DFT results

crystal & space group & theory & result \\
\hline
C18H6Br2Cl6N & P-1 & r2SCAN+rVV10 & d_NN(C–H) 1.08 Å; d_NN(C–N) 1.33 Å; shortest C–C distance 1.38 Å; d_NN(C–Cl) 1.72 Å; d_NN(C–Br) 1.89 Å \\
tetragonal LaRh₂GaSb & P4/nmm & r2SCAN meta-GGA & d_NN(Rh–Ga) 2.51 Å; d_NN(Rh–Sb) 2.59 Å; d_NN(La–Ga) 3.34 Å \\
monoclinic BaRh₂As₂ & C2/c & r2SCAN meta-GGA & d_NN(Rh–As) 2.38 Å; d_NN(Ba–As) 3.35 Å \\
monoclinic Ag₂TiTe₃O₁₂ & C2/m & r2SCAN meta-GGA & d_NN(Te–O) 1.88 Å; d_NN(Ti–O) 1.93 Å; d_NN(Ag–O) 2.50 Å \\
tetragonal CeRuSi & P4/nmm & r2SCAN meta-GGA & d_NN(Ru–Si) 2.42 Å; d_NN(Ce–Ru) 3.05 Å \\
orthorhombic Ba₄Lu₆O₁₃ & Iba2 & r2SCAN meta-GGA & d_NN(Lu–O) 2.05 Å; d_NN(Ba–O) 2.66 Å \\
orthorhombic Y₃Ir₂Cu₂Si₄ & Immm & r2SCAN meta-GGA & d_NN(Cu–Si) 2.30 Å; d_NN(Ir–Si) 2.40 Å; d_NN(Y–Si) 3.03 Å; d_NN(Y–Cu) 3.04 Å \\
tetragonal ordered Ba₀.₅Sr₀.₅S & P4/nmm & r2SCAN+rVV10 & d_NN(Sr–S) 2.97 Å; d_NN(Ba–S) 3.11 Å \\
Cs2RbIn9 & I-4m2 & r2SCAN meta-GGA & shortest In–In distance 2.79 Å; d_NN(Rb–In) 3.97 Å; shortest Cs–Cs distance 4.12 Å \\
hexagonal Ir₂B & P6₃/mmc & r2SCAN meta-GGA & d_NN(Ir–B) 2.17 Å \\
tetragonal Zr₄VFe₅ & P4/mmm & r2SCAN meta-GGA & d_NN(V–Fe) 2.62 Å; d_NN(Zr–Fe) 2.74 Å \\
tetragonal ZrNbCu₂Si₄ & P4mm & r2SCAN meta-GGA & d_NN(Cu–Si) 2.39 Å; shortest Si–Si distance 2.56 Å; d_NN(Nb–Si) 2.68 Å; d_NN(Zr–Si) 2.72 Å \\
Na3Ag2Br5 & I4/mmm & r2SCAN+rVV10 & d_NN(Ag–Br) 2.88 Å; d_NN(Na–Br) 2.90 Å \\
monoclinic Cs₃PaSn₂S₆ & C2/m & r2SCAN+rVV10 & d_NN(Pa–S) 2.67 Å; d_NN(Sn–S) 2.91 Å; d_NN(Cs–S) 3.42 Å \\
Pd8PtSb2 & Immm & r2SCAN meta-GGA & d_NN(Pd–Sb) 2.68 Å; d_NN(Pd–Pt) 2.74 Å \\
cubic Na₂PdH₆ & Fm3̄m & r2SCAN meta-GGA & d_NN(Pd–H) 1.62 Å; d_NN(Na–H) 2.58 Å \\
tetragonal NdCoSi & P4/nmm & r2SCAN meta-GGA & d_NN(Co–Si) 2.33 Å; d_NN(Nd–Co) 2.97 Å \\
rhombohedral Ba₄N₂ClF & R3̄m & r2SCAN+rVV10 & d_NN(Ba–N) 2.76 Å; d_NN(Ba–F) 2.91 Å; d_NN(Ba–Cl) 3.30 Å \\
tetragonal Pd₄CuAg₄ & I4/mmm & r2SCAN meta-GGA & shortest Ag–Ag distance 2.75 Å; d_NN(Pd–Cu) 2.78 Å \\
triclinic K₂Cu₃FeF₁₂ & P1̄ & r2SCAN+U & d_NN(Cu–F) 1.86 Å; d_NN(Fe–F) 1.86 Å; d_NN(K–F) 2.54 Å \\
orthorhombic CrRhO₄ & Cmmm & r2SCAN+U & d_NN(Cr–O) 1.90 Å; d_NN(Rh–O) 1.94 Å \\
orthorhombic YRuZn & Imma & r2SCAN meta-GGA & shortest Zn–Zn distance 2.62 Å; d_NN(Ru–Zn) 2.66 Å; d_NN(Y–Ru) 3.09 Å \\
rhombohedral ScMg₂HfPd₄ & R3̄m & r2SCAN meta-GGA & d_NN(Hf–Pd) 2.76 Å; d_NN(Mg–Pd) 2.78 Å; d_NN(Sc–Pd) 2.82 Å \\
monoclinic RbNbNiS₃ & P2₁/m & r2SCAN meta-GGA & d_NN(Ni–S) 2.23 Å; d_NN(Nb–S) 2.38 Å; d_NN(Rb–S) 3.26 Å \\
tetragonal EuFe₂P₂ & I4/mmm & r2SCAN meta-GGA & d_NN(Fe–P) 2.27 Å; d_NN(Eu–P) 3.15 Å \\
tetragonal MnFe₂AuN & P4/mmm & r2SCAN meta-GGA & d_NN(Fe–N) 1.93 Å; d_NN(Mn–N) 2.04 Å; d_NN(Mn–Au) 2.72 Å \\
NaBiWMoO8 & I-4 & r2SCAN meta-GGA & d_NN(Mo–O) 1.78 Å; d_NN(W–O) 1.79 Å; d_NN(Bi–O) 2.45 Å; d_NN(Na–O) 2.48 Å \\
monoclinic Na₂FeAlO₄ & P2/m & r2SCAN+U & d_NN(Al–O) 1.94 Å; d_NN(Fe–O) 2.03 Å; d_NN(Na–O) 2.31 Å \\
triclinic C₁₂H₃₀N₄O₄ & P1̄ & r2SCAN+rVV10 & d_NN(H–O) 0.98 Å; d_NN(H–N) 1.01 Å; d_NN(C–H) 1.09 Å; d_NN(C–O) 1.27 Å \\
WAs2O8 & C2/m & r2SCAN+rVV10 & d_NN(As–O) 1.62 Å; d_NN(W–O) 1.68 Å \\
triclinic KAg₂NpBr₈ & P1̄ & r2SCAN+rVV10 & d_NN(Ag–Br) 2.59 Å; d_NN(Np–Br) 2.76 Å; d_NN(K–Br) 3.29 Å \\
orthorhombic YRu₂Al₁₀ & Cmcm & r2SCAN meta-GGA & d_NN(Ru–Al) 2.56 Å; shortest Al–Al distance 2.62 Å; d_NN(Y–Al) 3.13 Å \\